First-principles data

Crystal; Space group; Case; Theory; Result
hexagonal InAlO3(10-10) surface; No. 194; 11.3 Å thick; HSE06@PBE; calculated smallest direct gap 3.002 eV
RbTlO; P4/nmm; (100) surface, 12.7 Å film; PBE+D3; electron affinity 2.89 eV